Computed values

Calculations on the (111) surface of Mg2Si (space group Fm-3m) (14.6 Å film) with HSE06@PBE yield an IP of 3.5 eV. With GGA-PBEsol, we obtain for a (100) slab of CrP$_{2}$ (space group C2/m, monoclinic) (14.1 Å thick) a surface energy of 1.7 J m⁻².